Computed values

1. 4H-SiC in P63mc, Bi on C's site, 4H polytype, hexagonal (h) C site, charge +1, no free-carrier scattering, 1e20 defects/cm³, 300 K, relaxation-time approximation: r2SCAN + T-matrix and Boltzmann transport (remark: this method missed its lab check on dopants that give free carriers; the defect's scattering is probably a little low) frequency below which phonons contribute 50% of κ_L 5.8 THz, MFP below which phonons contribute 50% of the lattice thermal conductivity 100 nm
2. gaseous BMe2(OAc), name: (acetato)dimethylborane: ωB97M-V//ωB97X-D3(BJ) (remark: not checked against measurements; the ion is at best metastable) vertical detachment energy of the anion 1.01 eV